According to DFT-r2SCAN, Ta3Rh3Pd2 (Pmmm, no. 47) has an absorption of a small sphere in water (400 to 700 nm) of 10 μm²/μm³ and an absorption of a small sphere in water (700 to 1350 nm) of 3.5 μm²/μm³.
At the DFT-r2SCAN level, CaPdCuGa (R3m, no. 160) shows a field gradient Vzz (Ca) of -3.33 ×10²¹ V/m², a field gradient's asymmetry (Ca) of 0.00, a quadrupole coupling size (Ca) of 3.28 MHz, a highest NQR line (Ca) of 0.704 MHz, a field gradient Vzz (Pd) of 10.2 ×10²¹ V/m² and a field gradient's asymmetry (Pd) of 0.00.